Computed values

amorphous In-Ga-Zn oxide (In:Ga:Zn = 2:1:3), In atom (bonded to 6 O; 3.49 Å from the defect) at interstitial H (charge -1; as H on metal; nearest metals Zn at 1.6 Å, Zn at 1.7 Å, Zn at 2.8 Å, Zn at 2.8 Å and Ga at 3.0 Å)
functional: HSE06 on r2SCAN geometries
remark: such values missed their lab check, which had only other elements; a learned potential made the glass; usually not the lowest form at this charge; the sign means little, as η is near 1
quadrupole coupling C_Q of ¹¹⁵In: -225 MHz

amorphous indium gallium zinc oxide with an atomic ratio of In:Ga:Zn = 5:1:3, In atom (bonded to 6 O; to 5 O without the defect; 3.16 Å from the defect) at an O vacancy holding one H (charge -1; as H on metal; the missing O was bonded to 2 In and 2 Zn; nearest metals In at 1.6 Å, In at 2.0 Å, Zn at 2.1 Å, Zn at 3.2 Å and Zn at 3.5 Å)
functional: LAK on r2SCAN geometries
remark: such values missed their lab check, which had only other elements; a learned potential made the glass; metals trap two of the electrons, and in HSE06 such forms are almost never as stable as charge +1; the sign means little, as η is near 1
quadrupole coupling C_Q of ¹¹⁵In: -323 MHz